First-principles data

Crystal & Space group & Theory & Magnetic moment per atom [μB/atom] \\
\hline
TiRuAs & Ima2 & r2SCAN+rVV10 & 0.10 \\
PbBeMnO₄ & Pnma & r2SCAN+U & 0.00 \\
TlNO₂ (thallous nitrite) & P3₁ & DFT-PBEsol & 0.00 \\
ScNi & Pm3̄m & DFT-r2SCAN & 0.00 \\